crystal; space group; case; functional; remark; direction-averaged hole mass m_h (harmonic mean) [m₀]; measured
wurtzite CdSe; -; -; GLLB-SC; -; 0.258; hole mass 0.6 m_e (density-of-states)
K2PdBr4; P4/mmm; +2% uniaxial strain along [001]; WC; doubtful; 3.565; -
B2 CsBr; -; at 4 GPa; r²SCAN+D3(BJ); -; 0.911; -
tetragonal InAlSb2; P-4m2; -; DFT (PBEsol); -; 0.080; -